| Compound | Symmetry | Case | Method | Onset of empty d states above EC in HSE06-based G0W0 [eV] |
|---|---|---|---|---|
| Cu2ZnMnAs2O8 | No. 12 | start: HSE06 | spin-polarised G₀W₀@HSE06 | 3.45 |
| VZn4MgO6 | No. 12 | start: HSE06 | spin-polarised G₀W₀@HSE06 | 3.60 |
| ZnFeO2 | Amm2 | - | spin-polarised G₀W₀@HSE06 | 3.20 |
| FeF3 | No. 63 | start: HSE06 | spin-polarised G₀W₀@HSE06 | 0.00 |